InGaPSb in P3m1, no. 156, at 3 GPa / PBEsol / relative volume change -4.538 %
LaYO3 in P3m1, at 20 GPa / PBEsol / relative volume change -11.47 %
ReSSe in P63mc, no. 186, at 1 GPa / rev-vdW-DF2 / relative volume change -1.942 %
SrAl2ZrO6 in R32, no. 155, at 3 GPa / PBE / relative volume change -1.694 %
Co2NiSi6 in P-3m1, no. 164, at 12 GPa / r2SCAN / relative volume change -5.359 %
HfWO5 in I4mm, at 3 GPa / PBE / relative volume change -2.342 %
Ti2BiAlO6 in P4/mmm, no. 123, at 5 GPa / r2SCAN / relative volume change -2.481 %
WMoS2Se2 in P-6m2, at 8 GPa / PBE+D3(BJ) / relative volume change -9.526 %
MgInAlO4 in R3m, no. 160, at 3 GPa / PBE / relative volume change -1.832 %
La2NiZnSb4 in P-4m2, no. 115, at 4 GPa / PBEsol / relative volume change -4.758 %
Ni3Ag3Sn2 in P4mm, no. 99, at 2 GPa / PBEsol / relative volume change -1.455 %
PbZnSSe in P4/mmm, at 6 GPa / r2SCAN / relative volume change -7.713 %
Lu2Sc2Si3 in P-6m2, no. 187, at 4 GPa / PBEsol / relative volume change -5.145 %
Na3As-type Na3Sb, at 6 GPa / r2SCAN / relative volume change -17.22 %
rutile TiO2, at 5 GPa / PBE / relative volume change -2.296 %
InAuO in P-42m, at 2 GPa / PBEsol / relative volume change -2.719 %
Sn2CGe in P-4m2, no. 115, at 2 GPa / PBEsol / relative volume change -2.377 %
La2GaScO6 in P4/mmm, at 5 GPa / LDA / relative volume change -2.398 %
AgInPCl in P-6m2, at 6 GPa / PBE / relative volume change -10.89 %
Y2ScAlO6 in P-6m2, no. 187, at 3 GPa / PBEsol / relative volume change -1.673 %
CoAuCu in P3m1, no. 156, at 5 GPa / PBE / relative volume change -2.966 %
Ba2BiTaO6 in P4/mmm, at 4 GPa / PBE / relative volume change -3.072 %
AlTaO4 in P-4m2, no. 115, at 12 GPa / PBE / relative volume change -5.645 %
Hf3Nb2C5 in R-3m, no. 166, at 10 GPa / r2SCAN / relative volume change -3.370 %